With r2SCAN+rVV10, we obtain for the etch step *WI + *I → WI2(g) (the W is an adatom, and takes I from the terrace) on W(110) whose terrace holds 3.5 I atoms per nm² (1.13 nm² cell) a tungsten-iodine distance in the transition-state geometry, for the bond that forms of 3.23 Å, a length of the shortest of 3 scissile W-I bonds in the transition-state geometry of 2.78 Å, a length of the longest of 3 scissile W-I bonds in the transition-state geometry of 3.21 Å and a lower bound on the imaginary frequency of the transition state of 60 cm^-1.